Calculations on the reaction O-H* + HfCp(OMe)3 → O-Hf(OMe)3* + CpH (HfCp(OMe)3 = (cyclopentadienyl)trimethoxohafnium) at a full inhibitor layer of (dimethylamino)trimethylsilane (bound by SiMe3(NMe2) + H* → SiC3H9* + C2H7N; 2.5 per nm²) on a-HfO2 with a surface OH coverage of 6.7 per nm² (1.19 nm² cell) with r2SCAN+rVV10 (remark: one patch of a glass that a learned potential made) yield a H–C distance between the reacting atoms in the transition state of 1.25 angstrom, a Hf–O distance between the reacting atoms in the transition state of 2.18 angstrom, an O–H distance between the reacting atoms in the transition state of 1.44 angstrom, a shortest of 5 reacting Hf–C distances in the TS geometry of 2.57 angstrom and a transition-state Hf···C separation, maximum of 5 reacting pairs of 2.65 angstrom.
Calculations on the reaction [C5H14NSi]* + NiCp2 → C5H5* + [C5H14NSi]Ni(C5H5)* (NiCp2 = bis(cyclopentadienyl)nickel) at a full inhibitor layer of (dimethylamino)trimethylsilane (bound by SiMe3(NMe2) → SiC5H14N* + ½ H2; 1.9 per nm²) on clean Ru(0001) surface (1.57 nm² cell) with rev-vdW-DF2//r2SCAN+rVV10 (remark: not checked against measurements; from a constrained structure, not a true saddle) yield a TS energy relative to separated reactants of 3.01 eV and an Ea from the adsorbed state of 3.44 eV.